Computed values

When an ordered monolayer of the thiol C12H23F3S (R-SH → RS* + ½ H2, R = 12,12,12-trifluorododecyl) on bare (111)-oriented copper surface (1-molecule cell, 3.04 molecules/nm²) is calculated with BEEF-vdW on rev-vdW-DF2 geometries (remark: not checked against measurements; without the metal adatoms that real thiolates bind), the grafting energy per molecule from the vapour onto the ungrafted surface (favourable when negative) is -1.48 eV.

When an ordered monolayer of the thiol C6H6S (R-SH → RS* + ½ H2, R = phenyl) on bare (110)-oriented molybdenum surface (2-molecule cell, 4.77 molecules/nm²) is calculated with rev-vdW-DF2 (remark: not checked against measurements), the grafting energy per molecule from the vapour onto the ungrafted surface (favourable when negative) is -2.79 eV, the ΔE_rxn per unit area (vs uncoated surface + gas, negative if exothermic) is -13.3 eV/nm² and the substrate workfunction (WF) before SAM deposition is 4.84 eV.

We ran rev-vdW-DF2 on an ordered monolayer of the phosphonic acid C12H11O3P (R-PO(OH)2 → RPO3H* + H*, R = biphenyl-4-yl, H* on a surface anion) on clean alpha-Al2O3 (0001) (2-molecule cell, 3.41 molecules/nm²) (remark: not checked against measurements; protons moved, so the layer isn't quite the equation's product; includes a rearrangement of the surface) and found that its grafting energy per molecule from the vapour onto the ungrafted surface (favourable when negative) is -4.09 eV and its ΔE_rxn per unit area (vs uncoated surface + gas, negative if exothermic) is -13.9 eV/nm².

We ran r2SCAN+rVV10 on rev-vdW-DF2 geometries on an ordered monolayer of the amine C4H11N (R-NH2 → RNH2*, R = butyl) on HfO2(001) (monoclinic, clean surface) (1-molecule cell, 3.79 molecules/nm²) (remark: not checked against measurements) and found that its grafting energy per molecule from the vapour onto the ungrafted surface (favourable when negative) is -1.99 eV.